Within DFT (r2SCAN), Sc4GeS2 (Cmcm) is found to have a 3d-projected local density of states at the Fermi level per eV per scandium atom of 0.97, a 4s-projected local density of states at the Fermi level per eV per germanium atom of 0.005, a 4p-projected local density of states at the Fermi level per eV per germanium atom of 0.098 and a 3p-projected local density of states at the Fermi level per eV per sulfur atom of 0.055.